First-principles data

(001)-oriented intermetallic NiFe surface (space group Pmma, #51), 12.9 Å film | PBEsol | density of states within about 0.2 eV of the Fermi level 0.802 states/eV per atom | spin polarisation near the Fermi level -53.13 % | largest spin moment on one atom 2.797 μB
Sn4Pb2S3Se3 (space group Pm, #6), Bi dopant on a Se site (BiSe) (site 1 of 3), 1 in 6 | PBEsol | lattice constant a 7.246 Å | lattice constant b 4.151 Å | lattice constant c 10.36 Å | mean distance from the doped site to its 6 nearest neighbours 3.059 Å | change in volume per atom 1.449 %
scandium aluminum nitride (Sc4AlN5) (space group I4/mmm, #139), (110)-oriented surface, 8.9 Å film | PET-MAD-S 1.6 (machine-learned potential) | surface energy 1.30 J/m2
Pt3Se4Te2 (space group P3m1, #156), nanosheet, 1 layer | PBE+D3(BJ) (remark: doubtful) | work function 4.73 eV